DFT results

Si2H6 adsorbed on bare CoSi2(111), ending in a Si-Co-Si trilayer, coverage 0.91 per nm², intact by r²SCAN+rVV10 (remark: at best metastable, as a reacted form is lower in r2SCAN+rVV10) => minimum nonbonded Si(ads)···Si(surf) distance 3.84 Å, largest adsorption-induced change in Si-Si bond length 0.007 Å, largest Δr(Si–H) upon adsorption 0.002 Å